Simulation summary

Ga vacancy near the Al2O3/In0.5Ga0.5As(001) (As-terminated) interface, 5.4 Å toward the In0.5Ga0.5As interior from interface 2, at the lower, As-terminated (001) face of In0.5Ga0.5As against Al2O3, 4 As neighbour shell / HISS (remark: one site in one model; one charge is only metastable; the defect moves or rebonds away from this site; includes a wider rearrangement of the stack; the same calculation in HSE06 missed its lab check) / (-1/-2) charge transition level above the VBM of In0.5Ga0.5As 1.08 eV / (-1/-3) charge transition level above the VBM of In0.5Ga0.5As 0.96 eV